DFT results

La3ScO6 (space group Amm2), (010) surface, 4.7 Å film
functional: r2SCAN
remark: doubtful: the cell's symmetry or starting geometry may have kept it from a lower structure
surface energy: 2.03 J/m2

CsAu₂P (space group Cmcm, #63), (010) surface, 7.2 Å thick
functional: PBEsol
surface energy: 0.16 J/m2

Ti₄CuAl₃ (space group R3m, #160), (112̄0) surface, 7.1 Å thick
functional: EAM (force field)
surface energy: 1.33 J/m2

Au₂Sb (space group P6₃/mmc, #194), (0001) surface, 8.6 Å thick
functional: rVV10
remark: doubtful: it includes the strain energy of another functional's geometry
surface energy: 1.15 J/m2

Mn2Fe2Co (space group R-3m), (0001) surface, 9.9 Å film
functional: MEAM (force field)
surface energy: 1.25 J/m2

Ti₃SiC (space group Pnma, #62), (001) surface, 5.9 Å thick
functional: PET-OMAD-S (machine-learned potential)
surface energy: 2.30 J/m2

BaLa₃ (space group P4/mmm, #123), (110) surface, 10.5 Å thick
functional: HISS
remark: doubtful: it includes the strain energy of another functional's geometry
surface energy: 0.55 J/m2

RhSnTe (space group P2₁/c, #14), (110) surface, 8.8 Å thick
functional: r2SCAN
surface energy: 1.07 J/m2

Ge₁₁C (space group C2, #5), (100) surface, 4.1 Å thick
functional: WC
remark: doubtful: it includes the strain energy of another functional's geometry
surface energy: 0.60 J/m2

KCuTe (space group P-6m2), (11-20) surface, 19.7 Å film
functional: HISS
remark: doubtful: it includes the strain energy of another functional's geometry
surface energy: 0.37 J/m2

LaPdAuAg (space group R3m), (11-20) surface, 4.6 Å film
functional: r2SCAN
surface energy: 1.02 J/m2

VCr5 (space group Cmmm), (010) surface, 12.0 Å film
functional: vdW-DF3-opt1
remark: doubtful: it includes the strain energy of another functional's geometry
surface energy: 3.61 J/m2

Cu₂HgSiS₂Se₂ (space group Fmm2, #42), (110) surface, 13.9 Å thick
functional: r2SCAN
surface energy: 0.54 J/m2

SnTe3 (space group P4/mmm), (110) surface, 12.6 Å film
functional: r2SCAN+rVV10
remark: doubtful: it includes the strain energy of another functional's geometry
surface energy: 0.28 J/m2

LaSnO (space group P4/nmm, #129), (100) surface, 8.1 Å thick
functional: HSE06
remark: doubtful: it includes the strain energy of another functional's geometry
surface energy: 0.63 J/m2

CaSn₂Bi₂ (space group R3̄m, #166), (101̄1) surface, 11.6 Å thick
functional: TM
remark: doubtful: it includes the strain energy of another functional's geometry
surface energy: 0.81 J/m2

BaMnCoP₂ (space group I4̄m2, #119), (100) surface, 7.6 Å thick
functional: r2SCAN
remark: doubtful
surface energy: 0.91 J/m2

Ir₂CoAl (space group P3m1, #156), (112̄0) surface, 6.8 Å thick
functional: PBEsol
surface energy: 2.64 J/m2

SrLa₂Cu₆ (space group P6/mmm, #191), (101̄0) surface, 12.8 Å thick
functional: HSE06
remark: doubtful: it includes the strain energy of another functional's geometry
surface energy: 1.07 J/m2

CdGaAsS (space group R3m, #160), (112̄0) surface, 4.0 Å thick
functional: PET-MAD-S 1.6 (machine-learned potential)
surface energy: 0.45 J/m2

NaTaN2 (space group I-42d), (110) surface, 7.5 Å film
functional: PBEsol
surface energy: 1.94 J/m2

MoPt₅ (space group Cmmm, #65), (010) surface, 17.7 Å thick
functional: r2SCAN
surface energy: 1.80 J/m2

Ti₂VCN₂ (space group I4/mmm, #139), (110) surface, 8.3 Å thick
functional: SevenNet-0 (machine-learned potential)
surface energy: 1.15 J/m2

Y₅PdAl₄ (space group P4/mmm, #123), (110) surface, 5.0 Å thick
functional: PBEsol
surface energy: 1.19 J/m2

Ti₂Ni₃Cu (space group P3̄m1, #164), (112̄0) surface, 8.3 Å thick
functional: LDA
surface energy: 2.23 J/m2

Ru₂RhCo₃ (space group P3m1, #156), (112̄0) surface, 6.6 Å thick
functional: PBEsol
surface energy: 3.06 J/m2

USn₃ (space group Pm3̄m, #221), (111) surface, 7.9 Å thick
functional: r2SCAN+SOC
remark: not the ground state; doubtful: it includes the strain energy of another functional's geometry
surface energy: 0.45 J/m2

Ag2SnSe3 (space group Imm2), (010) surface, 6.3 Å film
functional: PET-OMat-S (machine-learned potential)
surface energy: 0.15 J/m2

TaMo₅ (space group P3̄m1, #164), (112̄0) surface, 8.9 Å thick
functional: BEEF-vdW
remark: doubtful: it includes the strain energy of another functional's geometry
surface energy: 2.92 J/m2

Ti4RuAlN2 (space group P-6m2), (11-20) surface, 5.9 Å film
functional: r2SCAN
surface energy: 2.42 J/m2

ZrTi₃Nb₃ (space group P2₁/m, #11), (010) surface, 11.8 Å thick
functional: HSE06
remark: doubtful: it includes the strain energy of another functional's geometry
surface energy: 2.06 J/m2

Mg2Si (space group P-62m), (10-10) surface, 12.2 Å film
functional: rev-vdW-DF2
remark: doubtful: it includes the strain energy of another functional's geometry
surface energy: 0.99 J/m2